DFT results

formula & space group & method & high-frequency dielectric constant with the band gap corrected to the HSE06 value & static dielectric constant with the band gap corrected to the HSE06 value \\
\hline
ScAlO$_3$ perovskite & Pnma & PBEsol, with the gap widened to HSE06's & 3.9 & 18.7 \\